Computed values

| Crystal | Space group | Case | Functional | Remark | Result |
|---|---|---|---|---|---|
| AsSCl | P21/m | - | r2SCAN+D3(BJ) | - | electron band mass 0.45 m₀ |
| Cs2NaAlBr3F3 | #42 | - | LDA | doubtful: the cell and its end members may not have kept one structure | mixing energy relative to Cs2NaAlF6 and Cs2NaAlBr6 in the Fm-3m structure 69.27 meV per atom |
| intermetallic TaCu3 | #221 | at the lattice parameters of VCu3 | rVV10 | - | lowest Γ-point phonon frequency excluding acoustic modes (imaginary reported as negative) 123.3 cm⁻¹ |
| Cd2GeS4 | #82 | at the lattice parameters of Cd2GeSe4 | HSE06 | - | calculated minimum direct energy gap 2.509 eV |
| yttrium indium gallium nitride Y2In2GaN5 | #166 | -0.75% (10-10) biaxial strain | r2SCAN+SOC | - | average volume per atom 13 A^3/atom |
| BaHfAs2O8 | #12 | - | HSE12+SOC | - | calculated minimum direct energy gap 6.763 eV |
| Mg3ZnTi2O8 | R-3m | - | SevenNet-l3i5 (machine-learned potential) | - | VRH shear modulus G 63.10 GPa; VRH Young's modulus 165.9 GPa; elastic constant C11 239.8 GPa; elastic constant C12 105.7 GPa; elastic constant C13 100.4 GPa; elastic constant C33 247.2 GPa |
| tin silicide SnSi2 | #141 | -0.75% (001) biaxial strain | r2SCAN | - | elastic strain energy 1.140 meV per atom; mean in-plane stress (negative in compression) -1.006 GPa |
| Ag10PtAu | Fmmm | - | r2SCAN+SOC | - | calculated energy band gap 0.0 eV |
| intermetallic YAuCuIn | #44 | - | SOGGA | - | electronic density of states near the Fermi level (within about 0.4 eV) 0.373 states/eV per atom |
| intermetallic Hf2Al | #140 | - | HSE06 | - | average volume per atom 21 A^3/atom |
| intermetallic MgHfPtZn | #216 | -0.75% (001) biaxial strain | HSE06 | - | lowest Γ-point phonon frequency excluding acoustic modes (imaginary reported as negative) 93.67 cm⁻¹ |
| yttrium gallium oxide Y3GaO | #221 | - | MS2 | - | electronic density of states near the Fermi level (within about 0.2 eV) 0.551 states/eV per atom |
| Al4NP3 | #160 | - | PBEsol | - | formation energy from the elements -0.6 eV/atom |
| In2PbBr2I2 | #12 | +0.8% (100) biaxial strain | PBEsol | - | elastic strain energy 0.401 meV per atom; mean in-plane stress (negative in compression) 0.217 GPa |
| Cu2HgSiSeS2Te | #8 | uniaxial strain ∥ [100]: -0.5% | HSE06 | without LO-TO splitting | highest-frequency Γ mode without LO–TO splitting 480 cm⁻¹ |
| intermetallic HfTiZnIn | #99 | +2.4% biaxial strain parallel to (001), zero out-of-plane strain | HSE06 | doubtful: differences from other cells or methods may come from unequal k-meshes, smearings or other settings; without LO-TO splitting | highest-frequency Γ mode without LO–TO splitting 200 cm⁻¹ |
| lead molybdenum fluoride PbMoF6 | #148 | - | PBEsol | - | lowest Γ-point phonon frequency excluding acoustic modes (imaginary reported as negative) 59.39 cm⁻¹ |
| Ag2AsPN4 | #82 | - | HSE06 | - | aggregate shear-wave velocity V_S 3.301 km s⁻¹; θ_D^el 482.4 K |
| Ti3Pt3GeSi2 | #44 | - | PBEsol | - | hole effective mass m_h* harmonically averaged over directions 0.719 m₀; VRH shear modulus G 70.55 GPa; VRH Young's modulus 186.6 GPa; ν (Hill average) 0.323; aggregate compressional wave velocity V_P 5.351 km s⁻¹; aggregate shear-wave velocity V_S 2.739 km s⁻¹ |
| barium hafnium zirconium oxide Ba3Hf2ZrO9 | #164 | - | SevenNet-0 (machine-learned potential) | - | VRH shear modulus G 94.31 GPa; VRH Young's modulus 236.2 GPa; elastic constant C11 281.7 GPa; elastic constant C12 94.65 GPa; elastic constant C13 100.5 GPa; elastic constant C33 275.8 GPa |
| ordered Cd0.4Zn0.6Se0.6Te0.4 | #160 | - | r2SCAN | - | calculated minimum direct energy gap 0.501 eV |
| ordered Al0.25In0.75P | #221 | - | PBEsol | - | lowest Γ-point phonon frequency excluding acoustic modes (imaginary reported as negative) 42.08 cm⁻¹ |
| CdInAsS | #160 | uniaxial strain ∥ [0001]: +0.75% | r2SCAN-L | - | calculated minimum direct energy gap 0.301 eV |